Simulation summary

* α-cristobalite SiO2(101) with 4.9 single silanols per nm², reaction O-InMe2* + glycol → O-InMe(OCH2CH2OH)* + CH4 (co-reactant's ligand exchange; following O-H* + InMe3 → O-InMe2* + CH4; the grafted In is bonded to one O and one OH of the surface), 1.63 nm² cell: r2SCAN+rVV10 (remark: includes a rearrangement of the surface) zero-point correction to the adsorption energy before reaction 0.00 eV